{"compound": "CaGe₄O₉", "space_group": "C2", "method": "full matrix elements in PBEsol, on HSE06's bands", "full-matrix-element electron mobility [cm2/V·s]": 80}
{"compound": "Cd₂SiS₄", "space_group": "I4̄2m", "method": "full matrix elements in PBEsol, on HSE06's bands", "full-matrix-element electron mobility [cm2/V·s]": 160, "full-matrix-element hole mobility [cm2/V·s]": 24}